Relaxed structures from a DFT study of the reaction O-Fe(iPr-amd)* + HCOOH → O-Fe(O2CH)* + HiPr-amd (co-reactant's ligand exchange; following O-H* + Fe(iPr-amd)2 → O-Fe(iPr-amd)* + HiPr-amd; the grafted Fe is bonded to one O and one OH of the surface; iPr-amd = N,N'-diisopropylacetamidinato) on α-cristobalite SiO2(101) with 4.9 single silanols per nm²

They can include metastable forms and reference structures, such as a clean host or a free molecule. Learned potentials proposed many of the starting structures, and made any amorphous part.

A slab (C9FeH34N2O66Si32, net moment 4 μB), relaxed in r2SCAN+rVV10 with the first 40 atoms held:
144
Lattice="12.8567 0 0 -2.0524 12.6918 0 0 0 27.5" pbc="T T F"
H 7.08 2.814 6
H 3.353 5.987 6
H -0.375 9.16 6
H 8.755 12.333 6
H 1.73 0.184 6.474
H 10.859 3.357 6.474
H 7.132 6.53 6.474
H 3.405 9.703 6.474
O 5.86 1.102 7.332
O 2.133 4.275 7.332
O 11.262 7.448 7.332
O 7.535 10.621 7.332
Si 6.589 2.542 7.355
Si 2.862 5.715 7.355
Si -0.866 8.888 7.355
Si 8.264 12.061 7.355
Si 2.254 0.294 7.843
O 9.266 0.518 7.774
Si 11.383 3.467 7.843
O 5.539 3.691 7.774
Si 7.656 6.64 7.843
O 1.812 6.864 7.774
Si 3.929 9.813 7.843
O 10.942 10.037 7.774
O 0 2.816 7.898
O 9.129 5.989 7.898
O 5.402 9.162 7.898
O 1.675 12.335 7.898
Si 5.232 0.017 8.345
O 2.383 1.84 8.29
Si 1.505 3.19 8.345
O 11.512 5.013 8.29
Si 10.634 6.363 8.345
O 7.785 8.186 8.29
Si 6.907 9.536 8.345
O 4.058 11.358 8.29
O 7.806 2.577 8.414
O 4.078 5.75 8.414
O 0.351 8.923 8.414
O 9.48 12.096 8.414
Si 9.108 1.722 8.848
Si 5.379 4.894 8.85
O 10.408 2.678 8.865
O 6.68 5.85 8.863
Si 1.647 8.063 8.855
O 2.953 9.016 8.863
Si 10.779 11.236 8.854
O -0.776 12.194 8.863
O 5.227 0.654 9.834
O 1.532 3.832 9.823
O 10.658 7.011 9.82
O 6.933 10.153 9.837
O 5.211 4.314 10.348
O 1.437 7.472 10.341
O 10.562 10.663 10.345
O 8.934 1.154 10.352
O 0.08 2.16 11.233
O 9.175 5.37 11.23
Si 4.549 0.406 11.278
Si 0.854 3.583 11.259
Si 9.98 6.778 11.257
O 5.449 8.548 11.307
Si 6.275 9.934 11.289
O 1.728 11.683 11.263
O -0.175 4.783 11.586
O 8.971 7.99 11.593
O 5.294 11.183 11.596
O 3.569 1.632 11.663
Si 9.428 1.391 11.875
Si 5.673 4.557 11.88
Si 1.92 7.69 11.875
Si 11.076 10.853 11.872
O 3.386 7.045 12.085
O -0.327 10.205 12.065
O 10.883 0.765 12.15
O 9.534 2.958 12.244
O 7.138 3.934 12.172
O 5.792 6.121 12.241
O 2.045 9.248 12.24
O -1.651 12.423 12.245
O 5.739 0.424 12.399
Si 12.442 1.112 12.373
O 2 3.602 12.398
Si 8.687 4.326 12.371
O 11.133 6.771 12.391
Si 4.908 7.469 12.399
O 7.423 9.946 12.428
Si 1.204 10.63 12.414
Si -0.399 5.908 12.734
Si 5.06 12.313 12.714
O 8.358 0.634 12.83
Si 3.342 2.787 12.783
O 4.613 3.787 12.826
O 0.872 6.897 12.829
Si 8.759 9.091 12.767
O 10.013 10.106 12.84
O -0.175 1.788 13.839
O 8.931 5.001 13.841
O 4.998 8.067 13.899
O 1.402 11.269 13.85
H 9.855 5.005 14.135
O -0.759 5.171 14.147
H 0.723 1.717 14.19
H 8.71 7.411 14.238
O 8.488 8.347 14.185
O 4.695 11.669 14.166
O 3.032 2.178 14.253
H -0.374 4.301 14.294
H 5.84 8.374 14.252
H 6.224 2.475 14.376
Fe 2.766 12.151 14.741
H 3.773 1.827 14.79
H 5.233 11.075 14.774
H 8.01 1.188 15.498
C 6.211 2.4 15.468
H 8.299 2.932 15.549
H 6.27 4.546 15.522
N 5.337 1.243 15.73
H 4.646 3.892 15.733
O 5.922 10.22 15.841
C 7.649 2.131 15.909
C 5.696 3.742 15.988
H 1.259 9.902 16.427
H -0.024 12.073 16.661
N 2.659 12.126 16.846
C 5.056 0.737 16.923
H 7.74 2.091 16.997
H 5.812 3.838 17.069
C 5.782 10.287 17.051
H 4.091 11.355 17.174
H 2.592 9.53 17.53
C 1.623 10.024 17.45
H 6.49 9.785 17.723
O 4.853 10.909 17.717
C 0.351 12.17 17.684
C 1.721 11.506 17.788
H 2.451 0.54 17.931
H 0.929 9.524 18.128
C 5.126 1.483 18.222
H 4.362 2.262 18.249
H 6.09 1.978 18.326
H -0.364 11.695 18.358
H 2.095 11.607 18.818
H 4.98 0.817 19.069

A slab (C8FeH32N2O64Si32), relaxed in r2SCAN+rVV10 with the first 40 atoms held:
139
Lattice="12.8567 0 0 -2.0524 12.6918 0 0 0 27.5" pbc="T T F"
H 7.08 2.814 6
H 3.353 5.987 6
H -0.375 9.16 6
H 8.755 12.333 6
H 1.73 0.184 6.474
H 10.859 3.357 6.474
H 7.132 6.53 6.474
H 3.405 9.703 6.474
O 5.86 1.102 7.332
O 2.133 4.275 7.332
O 11.262 7.448 7.332
O 7.535 10.621 7.332
Si 6.589 2.542 7.355
Si 2.862 5.715 7.355
Si -0.866 8.888 7.355
Si 8.264 12.061 7.355
Si 2.254 0.294 7.843
O 9.266 0.518 7.774
Si 11.383 3.467 7.843
O 5.539 3.691 7.774
Si 7.656 6.64 7.843
O 1.812 6.864 7.774
Si 3.929 9.813 7.843
O 10.942 10.037 7.774
O 0 2.816 7.898
O 9.129 5.989 7.898
O 5.402 9.162 7.898
O 1.675 12.335 7.898
Si 5.232 0.017 8.345
O 2.383 1.84 8.29
Si 1.505 3.19 8.345
O 11.512 5.013 8.29
Si 10.634 6.363 8.345
O 7.785 8.186 8.29
Si 6.907 9.536 8.345
O 4.058 11.358 8.29
O 7.806 2.577 8.414
O 4.078 5.75 8.414
O 0.351 8.923 8.414
O 9.48 12.096 8.414
Si 9.107 1.72 8.848
Si 5.381 4.897 8.847
O 10.407 2.676 8.865
O 6.681 5.852 8.863
Si 1.648 8.063 8.854
O 2.953 9.017 8.862
Si 10.778 11.236 8.856
O -0.779 12.195 8.862
O 5.257 0.638 9.845
O 1.513 3.799 9.84
O 10.654 7.01 9.821
O 6.924 10.188 9.82
O 8.911 1.144 10.344
O 1.451 7.455 10.335
O 10.567 10.658 10.348
O 5.211 4.335 10.35
O 9.194 5.351 11.233
O 5.441 8.53 11.213
O 1.646 11.69 11.178
Si 4.503 0.387 11.251
O 0.006 2.165 11.269
Si 0.829 3.562 11.279
Si 9.978 6.771 11.259
Si 6.243 9.933 11.252
O 3.568 1.653 11.607
O -0.166 4.794 11.601
O 8.951 7.971 11.591
O 5.219 11.143 11.59
Si 9.367 1.365 11.88
Si 5.669 4.578 11.883
Si 1.915 7.712 11.869
Si 11.059 10.847 11.884
O 3.387 7.088 12.124
O -0.345 10.212 12.109
O 10.815 0.724 12.165
O 7.132 3.959 12.172
O 2.038 9.276 12.189
O 9.497 2.928 12.253
O 5.786 6.142 12.262
O -1.701 12.419 12.257
Si 12.371 1.095 12.393
O 1.974 3.554 12.422
Si 8.688 4.319 12.379
O 11.132 6.783 12.391
Si 4.92 7.502 12.362
O 7.392 9.95 12.388
Si 1.199 10.66 12.397
O 5.627 0.33 12.463
Si -0.396 5.926 12.739
Si 8.718 9.091 12.742
Si 4.998 12.252 12.734
O 8.252 0.627 12.802
Si 3.351 2.776 12.766
O 4.596 3.811 12.81
O 0.871 6.922 12.828
O 9.984 10.085 12.833
O 8.951 4.989 13.844
O 5.123 8.22 13.814
O 1.487 11.314 13.793
O -0.264 1.755 13.868
H 9.875 4.983 14.137
O 3.18 2.096 14.223
O -0.759 5.205 14.158
H 6.029 8.219 14.154
O 8.358 8.362 14.155
H 4.685 10.61 14.24
O 4.763 11.574 14.204
H 0.586 1.575 14.286
H 6.725 2.531 14.344
H -0.335 4.361 14.344
H 8.737 7.491 14.313
Fe 2.636 12.672 14.487
H 3.998 2.095 14.811
C 6.558 2.458 15.424
H 5.283 4.214 15.443
N 5.445 1.514 15.541
H 7.011 4.559 15.601
H 8.075 0.932 15.678
H 8.688 2.59 15.749
H -0.245 11.708 15.834
C 6.215 3.872 15.898
C 7.859 1.939 16.035
H 1.651 10.02 16.073
N 2.193 12.602 16.366
C 4.981 0.95 16.684
C -0.097 11.996 16.877
H 1.664 0.35 16.994
H 6.107 3.933 16.982
H 7.817 1.915 17.126
C 1.778 10.334 17.11
C 1.372 11.799 17.245
H 2.824 10.193 17.39
H -0.744 11.382 17.507
H 1.16 9.7 17.749
C 5.227 1.409 18.09
H 5.907 2.253 18.126
H 1.527 12.119 18.284
H 4.285 1.708 18.555
H 5.644 0.597 18.688

A slab (C8FeH32N2O64Si32, net moment 4 μB), relaxed in r2SCAN+rVV10 with the first 40 atoms held:
139
Lattice="12.8567 0 0 -2.0524 12.6918 0 0 0 27.5" pbc="T T F"
H 7.08 2.814 6
H 3.353 5.987 6
H -0.375 9.16 6
H 8.755 12.333 6
H 1.73 0.184 6.474
H 10.859 3.357 6.474
H 7.132 6.53 6.474
H 3.405 9.703 6.474
O 5.86 1.102 7.332
O 2.133 4.275 7.332
O 11.262 7.448 7.332
O 7.535 10.621 7.332
Si 6.589 2.542 7.355
Si 2.862 5.715 7.355
Si -0.866 8.888 7.355
Si 8.264 12.061 7.355
Si 2.254 0.294 7.843
O 9.266 0.518 7.774
Si 11.383 3.467 7.843
O 5.539 3.691 7.774
Si 7.656 6.64 7.843
O 1.812 6.864 7.774
Si 3.929 9.813 7.843
O 10.942 10.037 7.774
O 0 2.816 7.898
O 9.129 5.989 7.898
O 5.402 9.162 7.898
O 1.675 12.335 7.898
Si 5.232 0.017 8.345
O 2.383 1.84 8.29
Si 1.505 3.19 8.345
O 11.512 5.013 8.29
Si 10.634 6.363 8.345
O 7.785 8.186 8.29
Si 6.907 9.536 8.345
O 4.058 11.358 8.29
O 7.806 2.577 8.414
O 4.078 5.75 8.414
O 0.351 8.923 8.414
O 9.48 12.096 8.414
Si 5.381 4.896 8.849
Si 9.107 1.719 8.852
O 10.407 2.676 8.865
O 6.681 5.852 8.862
Si 1.649 8.063 8.852
O 2.952 9.019 8.862
Si 10.779 11.236 8.854
O -0.777 12.194 8.863
O 5.222 0.654 9.832
O 1.521 3.821 9.828
O 10.654 7.007 9.822
O 6.928 10.191 9.819
O 1.461 7.449 10.333
O 10.573 10.656 10.346
O 8.926 1.144 10.355
O 5.216 4.335 10.354
O 9.196 5.352 11.244
O 5.446 8.539 11.214
Si 4.535 0.438 11.279
O 0.051 2.171 11.256
Si 0.841 3.586 11.268
Si 9.981 6.771 11.262
Si 6.25 9.942 11.253
O 1.693 11.726 11.28
O 3.57 1.68 11.64
O -0.177 4.802 11.584
O 8.958 7.976 11.592
O 5.231 11.15 11.599
Si 9.399 1.362 11.889
Si 5.673 4.577 11.887
Si 1.928 7.702 11.865
Si 11.073 10.853 11.878
O 3.401 7.087 12.131
O -0.328 10.218 12.1
O 10.86 0.749 12.167
O 7.134 3.954 12.182
O 2.054 9.269 12.176
O -1.672 12.423 12.245
O 9.502 2.928 12.262
O 5.804 6.146 12.254
O 5.728 0.455 12.394
Si 12.419 1.11 12.388
O 1.983 3.613 12.41
Si 8.69 4.315 12.386
O 11.136 6.789 12.394
Si 4.937 7.504 12.36
O 7.402 9.957 12.388
Si 1.213 10.64 12.416
Si -0.393 5.927 12.732
Si 8.731 9.099 12.74
Si 5.004 12.292 12.713
O 8.327 0.585 12.831
Si 3.338 2.81 12.789
O 4.598 3.829 12.824
O 0.879 6.919 12.822
O 10 10.091 12.831
O 5.158 8.22 13.814
O -0.195 1.77 13.859
O 8.95 4.985 13.853
O 1.472 11.204 13.867
H 9.873 4.977 14.147
H 0.704 1.699 14.208
O 3.071 2.184 14.25
O -0.748 5.201 14.151
H 6.065 8.182 14.151
O 8.371 8.375 14.156
H 4.857 10.629 14.229
O 4.664 11.574 14.163
H 6.478 2.293 14.296
H -0.323 4.356 14.332
H 8.765 7.513 14.324
H 3.86 1.867 14.769
Fe 2.622 12.121 14.986
H 6.746 4.423 15.245
C 6.386 2.307 15.387
H 5.041 4.018 15.473
H 7.979 0.854 15.646
H 8.524 2.537 15.593
N 5.319 1.335 15.658
C 6.058 3.754 15.767
C 7.736 1.871 15.955
H 6.174 3.94 16.835
H 0.595 10.405 16.762
H -0.603 12.667 16.796
C 4.807 1.054 16.867
N 2.088 12.598 16.862
H 7.744 1.909 17.047
C 1.005 10.639 17.748
C 1.888 0.174 17.778
H 1.964 10.128 17.849
H 2.01 1.254 17.882
H 4.324 2.831 17.94
C 1.177 12.144 17.895
C 4.926 1.931 18.077
H 5.955 2.251 18.224
H 0.322 10.25 18.505
H -0.863 12.522 18.544
H 1.6 12.345 18.889
H 4.584 1.42 18.974

A slab (C8FeH32N2O64Si32, net moment 4 μB), relaxed in r2SCAN+rVV10 with the first 40 atoms held:
139
Lattice="12.8567 0 0 -2.0524 12.6918 0 0 0 27.5" pbc="T T F"
H 7.08 2.814 6
H 3.353 5.987 6
H -0.375 9.16 6
H 8.755 12.333 6
H 1.73 0.184 6.474
H 10.859 3.357 6.474
H 7.132 6.53 6.474
H 3.405 9.703 6.474
O 5.86 1.102 7.332
O 2.133 4.275 7.332
O 11.262 7.448 7.332
O 7.535 10.621 7.332
Si 6.589 2.542 7.355
Si 2.862 5.715 7.355
Si -0.866 8.888 7.355
Si 8.264 12.061 7.355
Si 2.254 0.294 7.843
O 9.266 0.518 7.774
Si 11.383 3.467 7.843
O 5.539 3.691 7.774
Si 7.656 6.64 7.843
O 1.812 6.864 7.774
Si 3.929 9.813 7.843
O 10.942 10.037 7.774
O 0 2.816 7.898
O 9.129 5.989 7.898
O 5.402 9.162 7.898
O 1.675 12.335 7.898
Si 5.232 0.017 8.345
O 2.383 1.84 8.29
Si 1.505 3.19 8.345
O 11.512 5.013 8.29
Si 10.634 6.363 8.345
O 7.785 8.186 8.29
Si 6.907 9.536 8.345
O 4.058 11.358 8.29
O 7.806 2.577 8.414
O 4.078 5.75 8.414
O 0.351 8.923 8.414
O 9.48 12.096 8.414
Si 5.381 4.896 8.849
Si 9.107 1.719 8.852
O 10.407 2.676 8.865
O 6.681 5.852 8.862
Si 1.649 8.062 8.852
O 2.952 9.019 8.862
Si 10.779 11.236 8.854
O -0.777 12.194 8.863
O 5.221 0.655 9.832
O 1.52 3.823 9.827
O 10.653 7.007 9.823
O 6.928 10.192 9.819
O 1.462 7.446 10.332
O 10.574 10.656 10.346
O 8.927 1.144 10.355
O 5.216 4.336 10.354
O 9.193 5.356 11.246
O 5.445 8.542 11.215
Si 4.534 0.442 11.28
O 0.05 2.175 11.255
Si 0.839 3.59 11.266
Si 9.979 6.774 11.262
Si 6.249 9.944 11.253
O 1.692 11.731 11.285
O 3.57 1.685 11.638
O -0.179 4.806 11.583
O 8.958 7.98 11.591
O 5.23 11.153 11.598
Si 9.4 1.363 11.89
Si 5.672 4.579 11.888
Si 1.928 7.703 11.863
Si 11.073 10.855 11.878
O 3.401 7.088 12.132
O -0.328 10.22 12.103
O 10.861 0.752 12.17
O 7.133 3.955 12.184
O 2.054 9.27 12.169
O -1.671 12.426 12.242
O 9.501 2.929 12.26
O 5.804 6.148 12.253
O 5.729 0.461 12.392
Si 12.42 1.113 12.388
O 1.981 3.619 12.408
Si 8.689 4.316 12.387
O 11.134 6.792 12.395
Si 4.936 7.505 12.36
O 7.401 9.96 12.388
Si 1.214 10.64 12.417
Si -0.394 5.93 12.732
Si 8.73 9.103 12.739
Si 5.003 12.295 12.711
O 8.328 0.586 12.832
Si 3.336 2.815 12.787
O 4.596 3.833 12.825
O 0.877 6.922 12.821
O 9.999 10.095 12.831
O 5.157 8.221 13.814
O -0.19 1.771 13.86
O 8.95 4.984 13.855
O 1.478 11.195 13.871
H 9.873 4.975 14.149
H 0.711 1.705 14.204
O 3.066 2.189 14.247
O -0.748 5.204 14.15
H 6.064 8.184 14.151
O 8.371 8.379 14.156
H 4.847 10.631 14.229
O 4.657 11.577 14.16
H 6.493 2.303 14.31
H -0.319 4.361 14.333
H 8.769 7.519 14.327
H 3.858 1.877 14.767
Fe 2.622 12.133 14.979
H 6.769 4.425 15.268
C 6.389 2.312 15.4
H 5.058 4.035 15.477
H 8.526 2.525 15.634
H 7.968 0.847 15.666
N 5.311 1.349 15.655
C 6.07 3.761 15.781
C 7.729 1.863 15.98
H 0.513 10.467 16.696
H 1.414 0.062 16.766
N 2.048 12.622 16.843
C 4.778 1.072 16.857
H 6.176 3.942 16.851
H 7.723 1.891 17.073
C 0.918 10.674 17.69
C 1.85 0.233 17.753
H 1.864 10.14 17.789
H 1.994 1.308 17.878
H 4.32 2.867 17.911
C 1.122 12.172 17.865
C 4.887 1.948 18.069
H 5.921 2.234 18.247
H 0.221 10.287 18.435
H -0.913 12.582 18.509
H 1.546 12.347 18.864
H 4.501 1.45 18.955

A slab (CFeH16O66Si32, net moment 4 μB), relaxed in r2SCAN+rVV10 with the first 40 atoms held:
116
Lattice="12.8567 0 0 -2.0524 12.6918 0 0 0 27.5" pbc="T T F"
H 7.08 2.814 6
H 3.353 5.987 6
H -0.375 9.16 6
H 8.755 12.333 6
H 1.73 0.184 6.474
H 10.859 3.357 6.474
H 7.132 6.53 6.474
H 3.405 9.703 6.474
O 5.86 1.102 7.332
O 2.133 4.275 7.332
O 11.262 7.448 7.332
O 7.535 10.621 7.332
Si 6.589 2.542 7.355
Si 2.862 5.715 7.355
Si -0.866 8.888 7.355
Si 8.264 12.061 7.355
Si 2.254 0.294 7.843
O 9.266 0.518 7.774
Si 11.383 3.467 7.843
O 5.539 3.691 7.774
Si 7.656 6.64 7.843
O 1.812 6.864 7.774
Si 3.929 9.813 7.843
O 10.942 10.037 7.774
O 0 2.816 7.898
O 9.129 5.989 7.898
O 5.402 9.162 7.898
O 1.675 12.335 7.898
Si 5.232 0.017 8.345
O 2.383 1.84 8.29
Si 1.505 3.19 8.345
O 11.512 5.013 8.29
Si 10.634 6.363 8.345
O 7.785 8.186 8.29
Si 6.907 9.536 8.345
O 4.058 11.358 8.29
O 7.806 2.577 8.414
O 4.078 5.75 8.414
O 0.351 8.923 8.414
O 9.48 12.096 8.414
Si 9.104 1.719 8.85
O 10.409 2.671 8.866
Si 5.379 4.894 8.854
O 6.682 5.848 8.864
Si 1.65 8.068 8.857
O 2.956 9.018 8.861
Si 10.778 11.235 8.854
O -0.779 12.196 8.864
O 5.277 0.654 9.826
O 1.511 3.792 9.846
O 10.658 7.004 9.823
O 6.928 10.186 9.819
O 8.893 1.145 10.345
O 10.565 10.652 10.343
O 5.195 4.337 10.36
O 1.457 7.512 10.361
Si 4.551 0.386 11.236
O 9.236 5.31 11.234
O 5.487 8.496 11.215
O 1.695 11.684 11.175
O 0.035 2.182 11.331
Si 0.852 3.581 11.3
Si 9.987 6.746 11.262
Si 6.258 9.918 11.256
O 3.581 1.638 11.562
O -0.128 4.816 11.633
O 8.946 7.933 11.596
O 5.223 11.111 11.601
Si 9.359 1.334 11.882
Si 5.676 4.544 11.896
Si 1.929 7.756 11.896
Si 11.059 10.832 11.877
O 10.818 0.683 12.115
O 7.149 3.941 12.133
O 3.397 7.122 12.13
O -0.329 10.227 12.088
O 9.505 2.892 12.28
O 5.765 6.104 12.3
O 2.049 9.312 12.278
O -1.712 12.402 12.266
O 5.688 0.364 12.411
Si 12.359 1.077 12.384
O 2.014 3.563 12.432
Si 8.699 4.289 12.382
O 11.142 6.786 12.392
Si 4.941 7.491 12.374
O 7.418 9.943 12.381
Si 1.199 10.697 12.401
Si 3.374 2.74 12.728
Si 8.727 9.062 12.741
O 8.295 0.559 12.821
O 4.628 3.739 12.831
Si -0.377 5.958 12.759
O 0.884 6.958 12.844
O 10.007 10.046 12.828
Si 5.002 12.226 12.751
O 8.934 4.986 13.836
O 5.149 8.226 13.816
O 1.419 11.444 13.779
O -0.247 1.748 13.86
O 3.205 1.953 14.163
H 9.839 4.953 14.174
O -0.735 5.263 14.19
H 6.048 8.207 14.173
O 8.364 8.347 14.158
H 4.712 10.547 14.212
O 4.708 11.514 14.188
H 8.723 7.468 14.321
H 2.294 1.774 14.425
Fe 4.55 0.079 14.528
H -0.189 4.528 14.48
H 12.245 1.273 14.611
O 5.948 1.444 15.164
C 5.448 1.396 16.331
O 4.481 0.643 16.594
H 5.878 2.034 17.116

A slab (CFeH16O66Si32, net moment 4 μB), relaxed in r2SCAN+rVV10 with the first 40 atoms held:
116
Lattice="12.8567 0 0 -2.0524 12.6918 0 0 0 27.5" pbc="T T F"
H 7.08 2.814 6
H 3.353 5.987 6
H -0.375 9.16 6
H 8.755 12.333 6
H 1.73 0.184 6.474
H 10.859 3.357 6.474
H 7.132 6.53 6.474
H 3.405 9.703 6.474
O 5.86 1.102 7.332
O 2.133 4.275 7.332
O 11.262 7.448 7.332
O 7.535 10.621 7.332
Si 6.589 2.542 7.355
Si 2.862 5.715 7.355
Si -0.866 8.888 7.355
Si 8.264 12.061 7.355
Si 2.254 0.294 7.843
O 9.266 0.518 7.774
Si 11.383 3.467 7.843
O 5.539 3.691 7.774
Si 7.656 6.64 7.843
O 1.812 6.864 7.774
Si 3.929 9.813 7.843
O 10.942 10.037 7.774
O 0 2.816 7.898
O 9.129 5.989 7.898
O 5.402 9.162 7.898
O 1.675 12.335 7.898
Si 5.232 0.017 8.345
O 2.383 1.84 8.29
Si 1.505 3.19 8.345
O 11.512 5.013 8.29
Si 10.634 6.363 8.345
O 7.785 8.186 8.29
Si 6.907 9.536 8.345
O 4.058 11.358 8.29
O 7.806 2.577 8.414
O 4.078 5.75 8.414
O 0.351 8.923 8.414
O 9.48 12.096 8.414
Si 9.102 1.719 8.849
O 10.409 2.669 8.866
Si 5.38 4.896 8.85
O 6.682 5.849 8.863
Si 1.649 8.066 8.858
O 2.955 9.017 8.862
Si 10.778 11.237 8.858
O -0.777 12.196 8.863
O 5.27 0.641 9.835
O 1.528 3.79 9.845
O 10.658 7 9.825
O 6.937 10.186 9.818
O 8.86 1.148 10.338
O 5.201 4.338 10.356
O 1.451 7.5 10.358
O 10.575 10.679 10.36
O 9.239 5.303 11.236
O 5.467 8.505 11.197
Si 6.256 9.918 11.248
O 1.699 11.669 11.203
Si 4.559 0.367 11.252
O 0.044 2.161 11.298
Si 0.859 3.56 11.291
Si 9.993 6.737 11.266
O 3.593 1.62 11.594
O -0.136 4.786 11.614
O 8.953 7.925 11.603
O 5.226 11.117 11.584
Si 9.352 1.325 11.867
Si 5.682 4.565 11.886
Si 1.919 7.728 11.897
Si 11.052 10.848 11.903
O 10.815 0.67 12.039
O 7.145 3.945 12.14
O 3.395 7.105 12.123
O -0.337 10.241 12.122
O 9.5 2.881 12.275
O 5.783 6.126 12.281
O 2.03 9.282 12.285
O -1.729 12.41 12.332
O 5.695 0.345 12.43
Si 12.337 1.088 12.372
O 2.017 3.552 12.429
Si 8.701 4.281 12.383
O 11.153 6.768 12.394
Si 4.935 7.498 12.358
O 7.408 9.925 12.38
Si 1.202 10.677 12.427
Si 3.386 2.75 12.723
Si 8.722 9.055 12.744
O 8.305 0.549 12.823
O 4.611 3.79 12.821
Si -0.379 5.915 12.754
O 0.884 6.914 12.844
O 9.995 10.045 12.834
Si 5.018 12.209 12.758
O 12.485 1.839 13.818
O 8.937 4.974 13.839
O 5.139 8.234 13.801
O 1.457 11.397 13.813
O 3.268 1.903 14.126
H 9.846 4.949 14.169
O -0.724 5.176 14.167
H 6.04 8.225 14.153
O 8.357 8.338 14.16
H 4.718 10.5 14.172
O 4.747 11.466 14.181
H -0.375 4.286 14.287
H 8.71 7.456 14.318
Fe 4.538 0.096 14.501
H 12.421 1.291 14.604
H 3.159 2.338 14.978
O 6.056 1.342 15.161
C 5.475 1.477 16.276
O 4.372 0.919 16.508
H 5.944 2.104 17.048

A slab (CFeH16O66Si32, net moment 4 μB), relaxed in r2SCAN+rVV10 with the first 40 atoms held:
116
Lattice="12.8567 0 0 -2.0524 12.6918 0 0 0 27.5" pbc="T T F"
H 7.08 2.814 6
H 3.353 5.987 6
H -0.375 9.16 6
H 8.755 12.333 6
H 1.73 0.184 6.474
H 10.859 3.357 6.474
H 7.132 6.53 6.474
H 3.405 9.703 6.474
O 5.86 1.102 7.332
O 2.133 4.275 7.332
O 11.262 7.448 7.332
O 7.535 10.621 7.332
Si 6.589 2.542 7.355
Si 2.862 5.715 7.355
Si -0.866 8.888 7.355
Si 8.264 12.061 7.355
Si 2.254 0.294 7.843
O 9.266 0.518 7.774
Si 11.383 3.467 7.843
O 5.539 3.691 7.774
Si 7.656 6.64 7.843
O 1.812 6.864 7.774
Si 3.929 9.813 7.843
O 10.942 10.037 7.774
O 0 2.816 7.898
O 9.129 5.989 7.898
O 5.402 9.162 7.898
O 1.675 12.335 7.898
Si 5.232 0.017 8.345
O 2.383 1.84 8.29
Si 1.505 3.19 8.345
O 11.512 5.013 8.29
Si 10.634 6.363 8.345
O 7.785 8.186 8.29
Si 6.907 9.536 8.345
O 4.058 11.358 8.29
O 7.806 2.577 8.414
O 4.078 5.75 8.414
O 0.351 8.923 8.414
O 9.48 12.096 8.414
Si 9.107 1.72 8.853
O 10.407 2.676 8.865
Si 5.379 4.895 8.854
O 6.681 5.85 8.862
Si 1.65 8.063 8.852
O 2.952 9.02 8.863
Si 10.778 11.236 8.854
O -0.776 12.193 8.863
O 5.216 0.641 9.84
O 1.52 3.836 9.819
O 10.654 7.011 9.821
O 6.952 10.185 9.818
O 1.463 7.462 10.338
O 10.566 10.656 10.345
O 8.928 1.149 10.358
O 5.203 4.341 10.362
O 0.073 2.175 11.249
O 9.199 5.354 11.239
O 5.443 8.542 11.202
Si 6.258 9.938 11.242
Si 4.543 0.436 11.296
Si 0.847 3.599 11.261
Si 9.981 6.773 11.261
O 1.682 11.733 11.312
O -0.18 4.806 11.584
O 8.957 7.978 11.591
O 5.25 11.162 11.555
O 3.592 1.684 11.663
Si 9.41 1.371 11.89
Si 5.671 4.577 11.896
Si 1.926 7.707 11.872
Si 11.058 10.856 11.877
O 3.402 7.103 12.137
O -0.345 10.212 12.099
O 10.875 0.764 12.161
O 7.135 3.958 12.163
O 2.046 9.274 12.202
O -1.669 12.425 12.24
O 9.502 2.934 12.267
O 5.8 6.149 12.259
O 5.743 0.429 12.402
Si 12.433 1.121 12.384
O 2.002 3.644 12.385
Si 8.686 4.322 12.387
O 11.137 6.796 12.392
Si 4.941 7.51 12.355
O 7.391 9.95 12.396
Si 1.187 10.636 12.424
Si -0.396 5.929 12.735
Si 8.725 9.095 12.743
Si 5.03 12.286 12.687
O 8.348 0.575 12.833
Si 3.339 2.827 12.795
O 0.878 6.92 12.824
O 9.985 10.099 12.831
O 4.608 3.83 12.851
O 8.935 5.005 13.846
O 5.177 8.246 13.801
O -0.175 1.784 13.85
O 1.418 11.197 13.893
O 4.729 11.471 14.112
H 0.73 1.736 14.19
O 2.983 2.207 14.241
H 9.847 4.969 14.168
O -0.751 5.208 14.153
H 6.071 8.146 14.161
O 8.367 8.368 14.157
H 5.103 10.576 14.157
H 8.76 7.505 14.328
H -0.317 4.372 14.351
H 3.696 1.857 14.805
Fe 2.798 11.621 15.005
O 4.99 1.013 15.632
C 5.36 0.536 16.738
O 3.385 11.977 16.908
H 5.631 1.207 17.564
